Computed values

With DFT (LDA), we obtain for C7H5P (Pc) a calculated band gap of 2.9 eV.
With MACE-MPA-0 (machine-learned potential), we obtain for the Ca-Ag-Zn-Ni compound Ca2Ag2ZnNi7 (#6) (remark: without LO-TO splitting) a highest zone-center phonon of 250 cm⁻¹.